Simulation summary

- La2BiTe (space group Cmme): r²SCAN volume 35.6 Å³/atom
- RuPt6Ni (space group P4/mmm): r²SCAN (remark: doubtful) orbital moment of the most magnetic element 0.060 μB